First-principles data

formula & case & theory & remark & ΔE relative to the polar Pca2_1 film [meV per formula unit] \\
\hline
tetragonal (P42/nmc) ZrO2 with Ti on 6.25% of the cation sites & clamped to the polar phase's (111) plane at +1% biaxial strain, in its own lowest orientation, one quasi-random Zr30Ti2O64 cell & HSE06 on r²SCAN+rVV10 geometries & the same calculation in r2SCAN+rVV10 missed its lab check & 16.1 \\